TlZr2(PO4)3 (space group R-3c)
functional: r2SCAN
remark: without LO-TO splitting
highest zone-center phonon: 1215 cm-1

CaMgGe (space group Pnma, No. 62)
functional: r2SCAN
rms displacement along one axis at 0 K (Ca): 0.054 Å
rms displacement along one axis at 0 K (Mg): 0.059 Å
rms displacement along one axis at 0 K (Ge): 0.044 Å

AgMgAsO4 (space group I-4), at 300 K
functional: r2SCAN
cubic forces at classical thermal displacements percent of harmonic: 17
four phonon percent of heat carrying phonons scattering: 21
tunnelling percent of conductivity: 12

AsSe2 (space group C2)
functional: r2SCAN + spin-orbit coupling
undoped Seebeck coefficient (600 K): 283 μV/K
undoped Seebeck coefficient (900 K): 192 μV/K

Ag₃SiF₇ (space group Cm, No. 8), electron carriers
functional: r2SCAN + spin-orbit coupling
highest power factor over relaxation time (300 K): 3.3 ×10¹⁰ W/(m K² s)
highest power factor over relaxation time (600 K): 9.0 ×10¹⁰ W/(m K² s)
highest power factor over relaxation time (900 K): 16 ×10¹⁰ W/(m K² s)

trirutile Ta₂VO₆, at 600 K
functional: r2SCAN+U
frequency below which heat is carried (50%): 82 cm-1
frequency below which heat is carried (90%): 284 cm-1

Nd4Sb3 (space group I-43d)
functional: r2SCAN+rVV10
highest phonon frequency: 154 cm-1
mean phonon frequency: 102 cm-1
Debye temperature of the mean phonon frequency: 195 K
widest phonon gap: 21 cm-1
zero point energy: 18.9 meV/atom
isochoric specific heat at 298 K: 0.181 J/(g K)

Li₂Sn(OH)₆·2H₂O (space group P2₁/c, No. 14)
functional: r2SCAN+rVV10
highest phonon frequency: 3546 cm-1
highest longitudinal phonon frequency at gamma: 3546 cm-1
mean phonon frequency: 1011 cm-1
Debye temperature of the mean phonon frequency: 1939 K
widest phonon gap: 1330 cm-1
zero point energy: 188.0 meV/atom